{"formula": "splitting of Rh(C₂H₄)₂* into co-products Rh(C₂H₄)* and C₂H₄* on the (211) face of rhodium", "xc": "harmonic transition-state theory on RPBE//rev-vdW-DF2", "remark": "the barrier may be too low, as DFT didn't follow the whole path; an earlier saddle may be higher", "log10 of the backward rate constant in s⁻¹ (300 °C, per site at unit coverages)": 2.5}
{"formula": "bond scission of adsorbed SiHOH that gives SiOH* and H* on ruthenium (101̄1)", "xc": "harmonic transition-state theory on RPBE//rev-vdW-DF2", "log10 of the backward rate constant in s⁻¹ (300 °C, per site at unit coverages)": 5.5}
{"formula": "SiHI₃_ad → SiHI₂_ad + I_ad on TiSi₂(021) (C49 phase, Si termination, axes b > c > a)", "xc": "harmonic transition-state theory on RPBE//rev-vdW-DF2", "remark": "the surface itself rearranges; the saddle is mainly another motion than the bond's breaking", "log10 of the backward rate constant in s⁻¹ (300 °C, per site at unit coverages)": 2.8}
{"formula": "reaction MoH2Cp2* + H* → MoH2(Cp)* + CpH* on Mo(110)", "xc": "harmonic transition-state theory on optB88-vdW//rev-vdW-DF2", "remark": "the same calculation in rev-vdW-DF2 missed its lab check on barriers; the saddle is only one stage's, and another may be higher; DFT didn't follow the whole path", "log10 of the backward rate constant in s⁻¹ (300 °C, per site at unit coverages)": 1.7}
{"formula": "elementary step TiCl₄* + AlH₂* → AlH₂Cl* + TiCl₃* on the Al-terminated (110) surface of γ-TiAl", "xc": "harmonic transition-state theory on rev-vdW-DF2", "remark": "this method missed its lab check on barriers; a bond is so stretched that an adsorbate may be little more than its pieces", "log10 of the backward rate constant in s⁻¹ (300 °C, per site at unit coverages)": 8.8}
{"formula": "surface reaction SiCl₂I₂(a) → SiCl₂I(a) + I(a) on the Si termination of hexagonal MoSi₂(101̄1)", "xc": "harmonic transition-state theory on RPBE//rev-vdW-DF2", "remark": "the surface itself rearranges", "log10 of the backward rate constant in s⁻¹ (300 °C, per site at unit coverages)": -0.6, "log10 of the reaction probability per collision from the gas (300 °C)": -14.8}
{"formula": "*IrCl₃ + *H → *IrCl₂ + *HCl on Ir(111)", "xc": "harmonic transition-state theory on r2SCAN+rVV10//rev-vdW-DF2", "remark": "the same calculation in rev-vdW-DF2 missed its lab check on barriers; a bond is so stretched that an adsorbate may be little more than its pieces; only an estimate, as no saddle converged", "log10 of the backward rate constant in s⁻¹ (300 °C, per site at unit coverages)": 10.6}
{"formula": "Al(CH₃CH(CH₂)CH₃)3* + Ta(CH₃)₃Cl₂* → Al(CH₃CH(CH₂)CH₃)3Cl* + Ta(CH₃)₃Cl* on the Al-terminated Al₃Ta(110) surface", "xc": "harmonic transition-state theory on rev-vdW-DF2", "remark": "this method missed its lab check on barriers", "log10 of the backward rate constant in s⁻¹ (300 °C, per site at unit coverages)": -1.8}
{"formula": "reaction Mo((CH3)3CN)2(N(CH3)2)2(NH)* + H* → Mo((CH3)3CN)2(N(CH3)2)(NH)* + HN(CH3)2* on Mo/N-terminated β-Mo2N(001)", "xc": "harmonic transition-state theory on RPBE//rev-vdW-DF2", "remark": "the program warned about an electronic state", "log10 of the backward rate constant in s⁻¹ (300 °C, per site at unit coverages)": -12.8}